Simulation summary

formula  case  functional  remark  result
bare Cu(100) slab  reaction MoCl5 → MoCl4* + Cl* at a full inhibitor layer of butanethiol (bound by BuSH → C4H9S* + ½ H2; 5.9 per nm²), less one molecule per cell,, 1.01 nm² cell  r2SCAN+rVV10  not checked against measurements; an inhibitor lifts off the surface, over an unknown barrier; includes a rearrangement of the surface; the inhibitors move aside, over an unknown barrier; the reference layer relaxed to a lower form; the top may be a constrained point on the way into the layer  transition-state energy relative to the separated reactants -0.49 eV; inhibitor-induced shift in transition-state energy (inhibited minus uninhibited surface, each at its best site) 3.70 eV
bare W(110)  reaction [C4H9S]* + MoO2Cl2 → Cl* + [C4H9S]MoO2Cl at a full inhibitor layer of butanethiol (bound by BuSH → C4H9S* + ½ H2; 6.1 per nm²), less one molecule per cell,, 1.48 nm² cell  r2SCAN+rVV10  not checked against measurements; the reference layer relaxed to a lower form; the top may be a constrained point on the way into the layer  transition-state energy relative to the separated reactants -0.52 eV
amorphous SiO2 with 4.1×10¹⁴ OH/cm²  reaction RuCpEt(CO)2 → Ru(C5H5)Et(CO)* + CO (RuCpEt(CO)2 = dicarbonyl(cyclopentadienyl)(ethyl)ruthenium) at a full inhibitor layer of acetic acid (bound by AcOH + OH* → C2H3O2* + H2O; 3.4 per nm²), less one molecule per cell,, 1.45 nm² cell  rev-vdW-DF2//r2SCAN+rVV10  not checked against measurements; an unconfirmed saddle; one patch of a glass that a learned potential made; the slab has a lower form  transition-state energy relative to the separated reactants 1.70 eV; activation barrier relative to the adsorbed state 2.32 eV; inhibitor-induced shift in transition-state energy (inhibited minus uninhibited surface, each at its best site) 0.29 eV
amorphous HfO2 with 6.7×10¹⁴ OH/cm²  reaction O-H* + Hf(NMe2)4 → O-Hf(NMe2)3* + HNMe2 (Hf(NMe2)4 = tetrakis(dimethylamido)hafnium) at a full inhibitor layer of p-toluidine (bound by toluidine + OH* → C7H8N* + H2O; 4.2 per nm²), 1.19 nm² cell  optB88-vdW//r2SCAN+rVV10  not checked against measurements; from a constrained structure, not a true saddle; one patch of a glass that a learned potential made  transition-state energy relative to the separated reactants 5.09 eV; activation barrier relative to the adsorbed state 6.01 eV; inhibitor-induced shift in transition-state energy (inhibited minus uninhibited surface, each at its best site) 7.11 eV
clean (100) surface of TiN  reaction LaCp3 → C15H14La* + H* (by C-H scission, on the surface's metal atoms; LaCp3 = tris(cyclopentadienyl)lanthanum) at a full inhibitor layer of aniline (bound by aniline → C6H6N* + ½ H2; 4.5 per nm²), less one molecule per cell,, 1.78 nm² cell  r2SCAN+rVV10  not checked against measurements  transition-state energy relative to the separated reactants 0.07 eV; activation barrier relative to the adsorbed state 1.03 eV; inhibitor-induced shift in transition-state energy (inhibited minus uninhibited surface, each at its best site) 0.20 eV
bare Ru(0001)  reaction HfCl4 → HfCl3* + Cl* at a full inhibitor layer of p-toluidine (bound by toluidine → C7H8N* + ½ H2; 1.9 per nm²), less one molecule per cell,, 1.57 nm² cell  r2SCAN+rVV10  not checked against measurements  transition-state energy relative to the separated reactants -3.07 eV; activation barrier relative to the adsorbed state 0.03 eV; inhibitor-induced shift in transition-state energy (inhibited minus uninhibited surface, each at its best site) -0.25 eV; adsorbed-product state energy with respect to the isolated reactants -3.46 eV
β-Si3N4(0001) with 6.0 OH and 6.0 NH per nm², carrying the product of O-H* + Mo(NMe2)4 → O-Mo(NMe2)3* + HNMe2  reaction Mo(NMe2)3* + H2 → MoH(NMe2)2* + HNMe2, 1.50 nm² cell  r2SCAN+rVV10  not checked against measurements; the precursor's own reaction is doubtful; the slab has a lower form  transition-state energy relative to the separated reactants 1.04 eV; adsorbed-product state energy with respect to the isolated reactants 0.23 eV; overall energy change of reaction from isolated reactants to isolated products 0.80 eV; E_des of the gaseous product 0.57 eV